Computed values

Task: estimate the r2SCAN+rVV10 result for ZrCl4 adsorbed on a full inhibitor layer of (dimethylamino)trimethylsilane (bound by SiMe3(NMe2) + H* → SiC3H9* + C2H7N; 2.5 per nm²) on non-crystalline HfO₂ with 6.7 surface OH groups per square nanometer (supercell area of 1.19 nm²) (remark: not checked against measurements; one patch of a glass that a learned potential made).
Answer: molecular adsorption energy (negative if bound) -1.22 eV

Q: What does HSE06-D3(BJ)//r2SCAN+rVV10 give for H2 adsorbed on Cu₂O(100) with 5.6 bridging OH per nm² (a model of copper's native oxide), carrying the product of O-H* + MoOCl₄ → O-MoOCl₃* + HCl (supercell area of 1.43 nm²) (remark: not checked against measurements; its electronic state is in doubt; the precursor's own reaction is doubtful)?
A: The molecular adsorption energy (negative if bound) is -0.12 eV.

Q: What does rev-vdW-DF2//r2SCAN+rVV10 give for MoCl5 adsorbed on a full inhibitor layer of butylsilane (bound by SiH3(nBu) → SiC4H11* + ½ H2; 5.6 per nm²), less one molecule per cell, on TiN(100) (clean surface) (supercell area of 1.78 nm²) (remark: not checked against measurements; the adsorbed precursor is ionized, so this holds only at about one per cell)?
A: The molecular adsorption energy (negative if bound) is -0.92 eV.

Q: What does optB88-vdW//r2SCAN+rVV10 give for dicarbonyl(cyclopentadienyl)cobalt adsorbed on a full inhibitor layer of acetic acid (bound by AcOH + OH* → C2H3O2* + H2O; 3.4 per nm²), less one molecule per cell, on non-crystalline SiO₂ with 4.1 surface OH groups per square nanometer (supercell area of 1.45 nm²) (remark: not checked against measurements; one patch of a glass that a learned potential made; the slab has a lower form)?
A: The molecular adsorption energy (negative if bound) is -0.81 eV.

Task: estimate the rev-vdW-DF2//r2SCAN+rVV10 result for MoCl5 adsorbed on Co(0001), with a full layer of H in fcc hollows (0.84 nm² cell) (remark: not checked against measurements; a structure isn't fully relaxed; the adsorbed molecule has a nearly broken bond).
Answer: molecular adsorption energy (negative if bound) -0.37 eV

Task: estimate the rev-vdW-DF2//r2SCAN+rVV10 result for HfCl4 adsorbed on a full inhibitor layer of acetone (bound by acetone → C3H5O* + ½ H2; 4.4 per nm²) on clean (0001) facet of Ru (supercell area of 1.57 nm²) (remark: not checked against measurements; it binds more strongly between the inhibitors; the inhibitors move aside, over an unknown barrier).
Answer: molecular adsorption energy (negative if bound) -0.55 eV

Task: estimate the rev-vdW-DF2//r2SCAN+rVV10 result for MoOF4 adsorbed on a full inhibitor layer of butanethiol (bound by BuSH → C4H9S* + ½ H2; 6.1 per nm²), less one molecule per cell, on clean (110) facet of W (supercell area of 1.48 nm²) (remark: not checked against measurements; it binds more strongly between the inhibitors; the adsorbed precursor is ionized, so this holds only at about one per cell; the reference layer relaxed to a lower form).
Answer: molecular adsorption energy (negative if bound) -1.41 eV

Q: What does rev-vdW-DF2//r2SCAN+rVV10 give for tetrakis(dimethylamido)hafnium adsorbed on a full inhibitor layer of aniline (bound by aniline → C6H6N* + H*; 3.6 per nm²) on adsorbate-free (111) surface of CoSi₂ whose outermost trilayer is Si-Co-Si (supercell area of 1.10 nm²) (remark: not checked against measurements)?
A: The molecular adsorption energy (negative if bound) is -0.65 eV.

Q: What does rev-vdW-DF2//r2SCAN+rVV10 give for dicarbonyl(cyclopentadienyl)cobalt adsorbed on a full inhibitor layer of aniline (bound by aniline → C6H6N* + ½ H2; 5.4 per nm²) on clean (111) facet of Cu (supercell area of 1.48 nm²) (remark: not checked against measurements)?
A: The molecular adsorption energy (negative if bound) is -0.36 eV.

Q: What does r2SCAN+rVV10 give for MoCl5 adsorbed on a full inhibitor layer of 1,2-ethanedithiol (bound by ethanedithiol + OH* → C2H5S2* + H2O; 2.7 per nm²) on non-crystalline Al₂O₃ with 7.2 surface OH groups per square nanometer (supercell area of 1.11 nm²) (remark: not checked against measurements; one patch of a glass that a learned potential made; the reference layer relaxed to a lower form; the slab has a lower form)?
A: The molecular adsorption energy (negative if bound) is -1.34 eV.

Q: What does ωB97M-V//r2SCAN+rVV10 give for H2 adsorbed on amorphous Si3N4 with 4.3 NH2 and 4.3 NH per nm², carrying the product of N-H* + Ru(cymene)(chd) → N-Ru(cymene)(chd·H)* (supercell area of 1.16 nm²) (remark: not checked against measurements; one patch of a glass that a learned potential made; the reference surface relaxed to a lower form; the slab has a lower form)?
A: The molecular adsorption energy (negative if bound) is -0.14 eV.

Task: estimate the r2SCAN+rVV10 result for MoO2Cl2 adsorbed on Si(100)-(2×1) surface with one NH₂ and one H per dimer and all NH₂ groups aligned on one side of the row (supercell area of 1.18 nm²) (remark: not checked against measurements).
Answer: molecular adsorption energy (negative if bound) -1.23 eV

Q: What does rev-vdW-DF2//r2SCAN+rVV10 give for tricarbonyl(2,3-dimethylbutadiene)ruthenium adsorbed on uncovered cubic TaN(100) in a distorted form (supercell area of 1.54 nm²) (remark: not checked against measurements; a structure isn't fully relaxed; includes a rearrangement of the surface; its electronic state is in doubt; the adsorbed molecule has a nearly broken bond; the ideal slab's distortion is peculiar to this cell)?
A: The molecular adsorption energy (negative if bound) is -2.61 eV.

Q: What does r2SCAN+rVV10 give for tetrakis(dimethylamido)hafnium adsorbed on a full inhibitor layer of butanethiol (bound by BuSH → C4H9S* + ½ H2; 7.0 per nm²) on bare Rh(111) (0.99 nm² cell) (remark: not checked against measurements; r2SCAN+rVV10's magnetism here may be an artefact)?
A: The molecular adsorption energy (negative if bound) is -0.53 eV.

Q: What does rev-vdW-DF2//r2SCAN+rVV10 give for tetrakis(dimethylamido)hafnium adsorbed on a full inhibitor layer of pyridine (bound by pyridine → pyridine*; 1.9 per nm²) on disordered RuO2 layer on Ru(0001), with 3.8 OH per nm² (a model of ruthenium's native oxide) (1.57 nm² cell) (remark: not checked against measurements; its electronic state is in doubt; one patch of a glass that a learned potential made; the reference layer relaxed to a lower form)?
A: The molecular adsorption energy (negative if bound) is -1.24 eV.

Q: What does HSE06-D3(BJ)//r2SCAN+rVV10 give for tricarbonyl(trimethylenemethane)ruthenium adsorbed on a full inhibitor layer of butanethiol (bound by BuSH + OH* → C4H9S* + H2O; 4.1 per nm²) on a-MoO₃ surface (4.1 OH nm⁻²) representing the native oxide of molybdenum (supercell area of 1.46 nm²) (remark: not checked against measurements; one patch of a glass that a learned potential made)?
A: The molecular adsorption energy (negative if bound) is -0.75 eV.

Task: estimate the r2SCAN+rVV10 result for MoO2Cl2 adsorbed on a full inhibitor layer of butanethiol (bound by BuSH → C4H9S* + ½ H2; 5.7 per nm²), less one molecule per cell, on clean (111) facet of Ir (supercell area of 1.59 nm²) (remark: not checked against measurements; the adsorbed precursor is ionized, so this holds only at about one per cell).
Answer: molecular adsorption energy (negative if bound) -1.10 eV

Q: What does r2SCAN+rVV10 give for MoCl5 adsorbed on a full inhibitor layer of CF3C2H4SH (bound by CF3C2H4SH → C3H4SF3* + ½ H2; 5.9 per nm²) on clean (110) facet of Mo (supercell area of 1.54 nm²) (remark: not checked against measurements)?
A: The molecular adsorption energy (negative if bound) is -0.51 eV.